Calculated properties

Within r2SCAN meta-GGA, P6_3mc InN with a substitutional Te_N concentration of 4.5×10²⁰ cm⁻³ (1.39% of N sites) (periodic array of neutral dopants, at the undoped r2SCAN lattice, no spin-orbit coupling) (remark: not checked against measurements) is found to have an E_F − E_C (rigid-band approximation, undoped host at the same electron concentration) of 1.253 eV and a N(E_F) of the undoped host with rigid bands filled to the same electron concentration of 1.1e+21 per eV per cm³.
the reaction AlH(CH3)2* → Al(CH3)2* + H* on Al-terminated Al3Ta(110) precovered with 17.2 Al per nm² (1.4 nm² cell) was studied in rev-vdW-DF2 (remark: this method puts whole depositions too far uphill), where its ΔE_r (each adsorbed species calculated separately) equals 0.04 eV.
Within LAK on r2SCAN geometries, an O atom (bonded to 3 In; 2.96 Å from the defect) at an O vacancy (charge +2; the missing O was bonded to 3 In and 1 Ga; nearest metals In at 2.1 Å, In at 2.2 Å, In at 2.6 Å, Ga at 2.6 Å and In at 3.6 Å) in amorphous ternary oxide containing indium and gallium in a mole ratio of 3 to 1 (remark: such values missed their lab check; a learned potential made the glass) is found to have a ¹⁷O quadrupolar coupling constant C_Q of 5.39 MHz.
Within optB88-vdW//rev-vdW-DF2, Ir(cod)Cp adsorbed on Ir(111) precovered with 7.4 O per nm² (1.61 nm² cell, cod: 1,5-cyclooctadiene) (remark: the same calculation in rev-vdW-DF2 missed its lab check on clean surfaces) is found to have a formation energy (against Ir(cod)Cp(g)) of -1.67 eV and a coverage-induced change in adsorption energy from the clean surface (positive if weaker) of -0.38 eV.